DFT results

decomposition of surface-bound MoCl4 to surface-bound MoCl3 and chlorine adatom on Mo(110)
functional: RPBE//rev-vdW-DF2
remark: the barrier may be too low, as DFT didn't follow the whole path; it probably has a faster way to split
activation barrier relative to the adsorbed reactant: 0.16 eV
transition-state energy relative to the gas-phase reactant: -3.43 eV

cyclo[CCCH(O)CHCHCH](ads) → CHCHCHCCCHO(ads) on Ru(10-11)
functional: optB88-vdW//rev-vdW-DF2
remark: the same calculation in rev-vdW-DF2 missed its lab check
activation barrier relative to the adsorbed reactant: 0.81 eV